Computed values

compound  case  method  remark  O K-edge XANES onset energy at σ = 0.25 Mb [eV]  absorption-weighted mean photon energy ⟨E⟩ at the O K edge from 528 to 548 eV [eV]  O K-edge XAS peak position (1st of 2 peaks) [eV]  absorption peak position E_peak at the O K edge (peak 2 of 2) [eV]
InGaZnO₄ (amorphous, low density, 5.24 g/cm³)  O atom (neighbours Ga at 1.86 Å (which has 3 O), Zn at 1.87 Å (4 O), In at 2.06 Å (6 O); 2.84 Å from the defect) at an O vacancy (charge 0; the missing O was bonded to 1 In, 1 Ga and 1 Zn; nearest metals Ga at 1.4 Å, Zn at 1.8 Å, In at 2.2 Å, Zn at 3.0 Å and In at 3.5 Å), 1 eV broadening, energy scale calibrated to ZnO's measured peak  LAK with a full core hole on r2SCAN geometries  such values missed their lab check; a learned potential made the glass  531.86  538.53  534.0  539.2